Computed values

v2-sregTM predicts that the MgSc2O (11-20) surface (R3m) (8.0 Å thick film) has a work function of 3.36 eV. HSE06 gives the Nb2NiAl3 (10-10) surface (P6_3/mmc) (8.9 Å thick film) a work function of 4.09 eV. HSE06 predicts that the TaGe (001) surface (P2_13) (10.2 Å thick film) has a work function of 4.18 eV. LDA gives a sheet of MgGa2Te4 (R-3m) (2 layers) (remark: doubtful) a work function of 4.47 eV. r²SCAN gives the VPdS2 (11-20) surface (P-6m2) (7.7 Å thick film) a work function of 4.68 eV. PBEsol gives the (0001) surface of AgCu8 (R-3) (18.8 Å film) a work function of 4.91 eV. PBEsol predicts that a (010)-cut slab of VCr (≈10-Å-thick layer, film plane {110} in the underlying cubic frame, outermost Cr exchanged for Mo) has a work function of 4.96 eV. r²SCAN gives the Fe2Co3Pt5 (110) surface (P4/mmm) (3.8 Å thick film) a work function of 5.09 eV.